When the point defect Cl_C in B4C (Cm) (Wyckoff site 2a, coordination number 4 with B ligands, mean distance 1.56 Å, each chemical potential equal to the energy per atom of the pure element) is calculated with r2SCAN with HSE06 band edges (remark: not converged with the cell's size; not checked against measurements), the formation energy for EF in the middle of the band gap is 6.66 eV and the equilibrium charge state for a mid-gap Fermi level is 1 e.
We ran rev-vdW-DF2 with HSE06 band edges on the point defect Co_Mg in periclase (MgO) (chemical potentials referenced to the elemental phases) (remark: not checked against measurements) and found that its formation energy for EF in the middle of the band gap is 4.48 eV and its equilibrium charge state for a mid-gap Fermi level is 0.00 e.
When the point defect Fe_Ga in GaInZnO4 (R3m) (chemical potentials referenced to the elemental phases) is calculated with rev-vdW-DF2 with HSE06 band edges (remark: not checked against measurements), the formation energy for EF in the middle of the band gap is 1.42 eV and the equilibrium charge state for a mid-gap Fermi level is 1 e.
We ran hybrid DFT (HSE06) on Nb on Zr's site in ZrO2 (Pca21) (with the pure elements as reservoirs) (remark: a hybrid suits this metal reservoir poorly; not checked against measurements) and found that its formation energy for EF in the middle of the band gap is 2.16 eV, its equilibrium charge state for a mid-gap Fermi level is 1 e, its defect formation energy at the valence band maximum (q = +1) is -0.60 eV, its defect formation energy at the valence band maximum (q = 0) is 3.28 eV and its defect formation energy at the valence band maximum (q = -1) is 7.67 eV.
When the point defect Sb_Al in cubic AlP (chemical potentials referenced to the elemental phases) is calculated with rev-vdW-DF2 with HSE06 band edges (remark: not checked against measurements), the formation energy for EF in the middle of the band gap is 2.88 eV and the equilibrium charge state for a mid-gap Fermi level is 1 e.
When the point defect La_Ga in alpha-Ga2O3 (chemical potentials referenced to the elemental phases) is calculated with r2SCAN with HSE06 band edges (remark: not checked against measurements), the formation energy for EF in the middle of the band gap is -1.54 eV and the equilibrium charge state for a mid-gap Fermi level is 0.00 e.
We ran hybrid DFT (HSE06) on the point defect C_N in c-BN (chemical potentials referenced to the elemental phases) (remark: not checked against measurements) and found that its formation energy for EF in the middle of the band gap is 3.06 eV, its equilibrium charge state for a mid-gap Fermi level is -1 e, its defect formation energy at the valence band maximum (q = 0) is 4.89 eV and its defect formation energy at the valence band maximum (q = -1) is 5.95 eV.
When the point defect Na_Ti in tetragonal TiPbO3 (P4mm) (chemical potentials referenced to the elemental phases) is calculated with r2SCAN with HSE06 band edges (remark: not checked against measurements), the formation energy for EF in the middle of the band gap is 5.67 eV and the equilibrium charge state for a mid-gap Fermi level is -3 e.